r2SCAN+D3(BJ) gives the strontium zirconium selenide(010) surface (Pnma) (slab thickness = 5.9 Å) (remark: doubtful: it includes the strain energy of another functional's geometry) a surface energy γ of 0.9 J/m^2.